compound  symmetry  case  method  result
Sn2ZrTiO6  Amm2, orthorhombic  (001) in-plane biaxial strain of +1.5%, no out-of-plane cell relaxation  r2SCAN  mean distance to the nearest neighbour 1.972 Å; shortest distance from Sn to its first shell of neighbours 2.153 Å; longest distance from Sn to its first shell of neighbours 2.593 Å
LiAg3Pd2H4  Amm2, orthorhombic  under uniaxial strain of +2% in the [100] direction, other dimensions fixed  r2SCAN  mean distance to the nearest neighbour 1.821 Å; shortest distance from Pd to its first shell of neighbours 1.677 Å; longest distance from Pd to its first shell of neighbours 1.705 Å
NaScSe2O6  Pnma, orthorhombic  +4.5% shear deformation between [010] and [100]  r2SCAN  mean distance to the nearest neighbour 1.811 Å; shortest distance from Se to its first shell of neighbours 1.697 Å; longest distance from Se to its first shell of neighbours 1.720 Å
cubic In2Ge2O7  -  (110) in-plane biaxial strain of +1%, no out-of-plane cell relaxation  r2SCAN  mean distance to the nearest neighbour 1.955 Å; shortest distance from In to its first shell of neighbours 2.120 Å; longest distance from In to its first shell of neighbours 2.125 Å
HfZrS4  -  2D sheet  PBE  mean distance to the nearest neighbour 2.557 Å; height between the outermost atoms 2.896 Å; lattice constant a 3.667 Å; lattice constant b 6.352 Å; mean distance from the Zr site to its 6 nearest neighbours 2.573 Å
Ru2IrCuAl4  Pmmm, orthorhombic  (100) in-plane biaxial strain of +2.25%, no out-of-plane cell relaxation  PBE  mean distance to the nearest neighbour 2.609 Å; shortest distance from Cu to its first shell of neighbours 2.637 Å; longest distance from Cu to its first shell of neighbours 3.046 Å
Sn2GeSi  Pmm2, orthorhombic  under uniaxial strain of +1% in the [001] direction, other dimensions fixed  PBE  mean distance to the nearest neighbour 2.595 Å; shortest distance from Ge to its first shell of neighbours 2.524 Å; longest distance from Ge to its first shell of neighbours 2.687 Å
ZnIn2S4  Fd-3m  on the lattice of NiIn2S4  PBEsol  mean distance to the nearest neighbour 2.374 Å; mean distance from the Zn site to its 4 nearest neighbours 2.298 Å
AuScSSe  Pmm2  on the lattice of AuInSSe  PBE+D3(BJ)  mean distance to the nearest neighbour 2.534 Å; mean distance from the Sc site to its 8 nearest neighbours 2.783 Å
Al3N2P  P3m1  on the lattice of Ga3N2P  PBEsol  mean distance to the nearest neighbour 2.016 Å
CsAuAgCl3  Ama2, orthorhombic  (001) in-plane biaxial strain of +3.6%, no out-of-plane cell relaxation  PBE  mean distance to the nearest neighbour 2.675 Å; shortest distance from Au to its first shell of neighbours 2.328 Å; longest distance from Au to its first shell of neighbours 2.328 Å
GeSi3  C2/m, monoclinic  under uniaxial strain of +1.5% in the [100] direction, other dimensions fixed  PBE  mean distance to the nearest neighbour 2.398 Å; shortest distance from Ge to its first shell of neighbours 2.422 Å; longest distance from Ge to its first shell of neighbours 2.457 Å